Li2Sr3 [P42/mnm] (r2SCAN structure) was studied in DFT-r2SCAN (remark: the structure isn't fully relaxed), where its areal ballistic conductance for transport normal to the (001) plane equals 0.225 ×10¹⁵ S/m², its areal ballistic conductance for transport normal to the (100) plane equals 0.226 ×10¹⁵ S/m², its areal ballistic conductance for transport normal to the (110) plane equals 0.210 ×10¹⁵ S/m², its areal ballistic conductance for transport normal to the (101) plane equals 0.237 ×10¹⁵ S/m² and its areal ballistic conductance for transport normal to the (111) plane equals 0.230 ×10¹⁵ S/m².